With mBEEF, we obtain for Ag(Mg) (site 1 of 2) in Au4HfMg3 (space group P4/mmm) (1-in-12 replacement) a density of electronic states g(E) within roughly 0.4 eV on either side of the Fermi level of 0.439 states/eV per atom.

With r2SCAN+rVV10, we obtain for Al(Ni) in NiTi4C2 (space group Cmcm) (1-in-6 replacement) a substitution energy of 0.6 eV.

Calculations on Ta(Mo) in MoCs3O3F3 (space group R3) (1-in-4 replacement) with HSE06 yield a lattice constant a of 6.812 Å, a c of 16.54 Å, a mean dopant–neighbour distance over the 3 closest atoms of 1.865 Å and a volumetric strain based on volume per atom of 0.743 %.

Calculations on V(H)^{0} (site 1 of 2) in CaH4SeO6 (space group C2/c) (periodic cell with 24 atoms) with HSE06 (remark: doubtful: two programs disagree under PBEsol) yield a largest on-site spin moment of 0.762 μ_B.

With PBEsol+DMFT, we obtain for Rh(Si) in Mn3Si (space group Fm-3m) (12.5% Rh doping) (remark: doubtful: the result may owe much to the strain of another method's geometry) a largest persistent d-electron local moment in the paramagnet of 2.752 μ_B and a max. d-shell μ_inst of 3.096 μ_B.

With HSE06, we obtain for Zn substituting for In in Mg2InGa (space group P4/mmm) (25% Zn) a density of electronic states g(E) within roughly 0.4 eV on either side of the Fermi level of 0.301 states/eV per atom.

Calculations on Pb(Sn) in ordered Sn0.125Ge0.25Si0.625 (space group Amm2) (1-in-4 replacement) with r²SCAN yield a substitution energy of 0.7 eV.

With r2SCAN+rVV10, we obtain for V(Fe)^{0} (site 2 of 3) in Ga3Fe3Mn2 (space group Pmmm) (periodic cell with 32 atoms) a density of electronic states g(E) within roughly 0.4 eV on either side of the Fermi level of 0.532 states/eV per atom, a spin polarization near the Fermi level of -25.39 % and a largest on-site spin moment of 3.371 μ_B.

Calculations on Zn5Cu4 (space group I4/mmm) with BLYP (remark: doubtful: it includes the strain energy of another functional's geometry) yield an E_form of 0.0 eV atom⁻¹.

With HSEsol, we obtain for the (001) surface of BiF2Cl (space group Cmcm) (7.2 Å film) a conduction band minimum below the vacuum level of 4.4 eV.

With HSE12s, we obtain for CoNb2Si2 (space group C2/m) a calculated band gap of 0.0 eV.

With r²SCAN, we obtain for ZnAu4Sr2Si3 (space group P-4m2) a lattice constant a of 4.421 Å and a c of 10.28 Å.

Calculations on La(i)^{0} in ZnLaSi (space group I-4m2) (periodic cell with 30 atoms) with HSE06 yield a density of electronic states g(E) within roughly 0.4 eV on either side of the Fermi level of 0.340 states/eV per atom.

With r²SCAN, we obtain for CrCuSr2O3S(100) surface (space group P4/nmm) (5.8 Å slab) a total magnetic moment per atom of 0.4 μ_B/atom.

With r2SCAN+SOC, we obtain for AlCu7Y2 (space group P-4m2) a density of electronic states g(E) within roughly 0.4 eV on either side of the Fermi level of 0.495 states/eV per atom.

With r²SCAN, we obtain for ZnCuMg6(100) surface (space group I4/mmm) (6.6 Å slab) a specific surface energy of 0.8 J m-2.